{"compound": "BaPbSn2O6", "space_group": "P4/mmm, no. 123", "method": "PBEsol", "remark": "doubtful", "directional harmonic mean hole mass ⟨1/m_h*⟩⁻¹ [mₑ]": 1.461}
{"compound": "ordered Hf0.25Ti0.75O2", "space_group": "C222, no. 21", "method": "r2SCAN", "remark": "doubtful", "directional harmonic mean hole mass ⟨1/m_h*⟩⁻¹ [mₑ]": 2.394}
{"compound": "TlAlH4", "space_group": "C2/c", "method": "WC", "directional harmonic mean hole mass ⟨1/m_h*⟩⁻¹ [mₑ]": 0.473}
{"compound": "Ga2AlBAs4", "space_group": "Pm, no. 6", "system": "+0.75% uniaxial deformation along [100]", "method": "revPBE+D3(BJ)", "directional harmonic mean hole mass ⟨1/m_h*⟩⁻¹ [mₑ]": 0.118}
{"compound": "beta-germanium nitride", "system": "+2% (0001) biaxial strain", "method": "r2SCAN+D3(BJ)", "remark": "doubtful", "directional harmonic mean hole mass ⟨1/m_h*⟩⁻¹ [mₑ]": 2.909}
{"compound": "InAlO3", "space_group": "P63/mmc, no. 194", "method": "PBEsol", "directional harmonic mean hole mass ⟨1/m_h*⟩⁻¹ [mₑ]": 1.448}
{"compound": "Cd10SSe9", "space_group": "Cm", "system": "+3% shear strain between [010] and [100]", "method": "r2SCAN", "directional harmonic mean hole mass ⟨1/m_h*⟩⁻¹ [mₑ]": 0.263}
{"compound": "ordered Ga0.25Al0.75Sb", "space_group": "P-4m2, no. 115", "system": "pressure: 2 GPa", "method": "LDA", "directional harmonic mean hole mass ⟨1/m_h*⟩⁻¹ [mₑ]": 0.155}
{"compound": "ordered Ge1.5Si1.5N4", "space_group": "Pm, no. 6", "system": "+2% (010) biaxial strain", "method": "PBEsol", "remark": "doubtful", "directional harmonic mean hole mass ⟨1/m_h*⟩⁻¹ [mₑ]": 4.059, "energy relative to the unstrained structure [meV atom⁻¹]": 12.68}
{"compound": "GaPSe4", "space_group": "I-4, no. 82", "system": "-2.4% (001) biaxial strain", "method": "revPBE+D3(BJ)", "remark": "doubtful: it relaxed to a cell whose proportions differ from the given one's by over 8%", "directional harmonic mean hole mass ⟨1/m_h*⟩⁻¹ [mₑ]": 0.556, "energy relative to the unstrained structure [meV atom⁻¹]": 2.695, "mean biaxial stress (tension positive) [GPa]": -0.669}
{"compound": "Mg2ZnO3", "space_group": "P-3m1, no. 164", "system": "+1% (0001) biaxial strain", "method": "revTPSS", "directional harmonic mean hole mass ⟨1/m_h*⟩⁻¹ [mₑ]": 1.060, "energy relative to the unstrained structure [meV atom⁻¹]": 1.425, "mean biaxial stress (tension positive) [GPa]": 3.523}
{"compound": "ordered Sn0.75Si0.25O2", "space_group": "Cmmm, no. 65", "system": "biaxially strained by +3% in the (100) plane, cell otherwise fixed", "method": "BLYP", "directional harmonic mean hole mass ⟨1/m_h*⟩⁻¹ [mₑ]": 1.756}
{"compound": "α-silicon nitride", "space_group": "P31c, no. 159", "system": "+0.8% (11-20) biaxial strain", "method": "PBE", "remark": "doubtful", "directional harmonic mean hole mass ⟨1/m_h*⟩⁻¹ [mₑ]": 1.465}
{"compound": "ordered In0.5Sc0.5N", "space_group": "Cm, no. 8", "method": "PBEsol", "remark": "doubtful", "directional harmonic mean hole mass ⟨1/m_h*⟩⁻¹ [mₑ]": 2.049}
{"compound": "ordered Zn0.5Cd0.25Hg0.25Te", "space_group": "P-42m, no. 111", "method": "PBE", "directional harmonic mean hole mass ⟨1/m_h*⟩⁻¹ [mₑ]": 0.085}
{"compound": "SnGeSiN4", "space_group": "Pm, no. 6", "method": "PBE", "remark": "doubtful", "directional harmonic mean hole mass ⟨1/m_h*⟩⁻¹ [mₑ]": 1.883}